| formula | symmetry | system | functional | surface energy [J m-2] |
|---|---|---|---|---|
| HoErOs4 | P6_3mc | (21-30) facet | r2SCAN+rVV10 | 2.8 |